| compound | space group | system | method | result |
|---|---|---|---|---|
| TaW4Cr4 | I4/mmm | -2% (001) biaxial strain | MACE-MPA-0 (machine-learned potential) | energy relative to the unstrained structure 18.88 meV/atom; mean biaxial stress (tension positive) -10.61 GPa |
| GaGeP | P3m1 | - | PBEsol | polycrystalline longitudinal sound velocity 5.669 km/s; transverse acoustic velocity vT in polycrystalline form 3.367 km/s; ΘD (elastic) 402.3 K |
| MgAl2GeO6 | P-3m1 | - | PET-OMAD-S+D3(BJ) (machine-learned potential) | cell volume per atom 10.5 Å³ per atom |
| α-molybdenum diboride | P6/mmm | ε = +1% along [1-100], all other strain components zero | PET-OMAD-S (machine-learned potential) | energy relative to the unstrained structure 1.512 meV/atom; tension-positive uniaxial stress 5.777 GPa |